Calculated properties

AM05 run on B2 LuAu (Pm3̄m, No. 221), (110) slab, 5.0 Å thick layer finished: work function = 3.0 eV
DFT (PBEsol) run on Au, (111) film, about 13 Å thick, with Ti for the outermost Au finished: work function = 3.8 eV
DFT (PBEsol) run on silicon carbide (P6₃/mmc, No. 194), (101̄0) slab, 12.4 Å thick layer finished: work function = 6.0 eV; vs observed: SiC (phase not stated): work function 3.5 eV (apparent (Richardson) work function, thermionic emission)
DFT (r2SCAN) run on TiRuO4 (I41md), (110) surface, 9.3 Å film finished: work function = 6.6 eV